First-principles data

- PtCu intermetallic (P-6m2, hexagonal): PW91 (remark: doubtful) density of states within about 0.2 eV of the Fermi level 0.437 states/eV per atom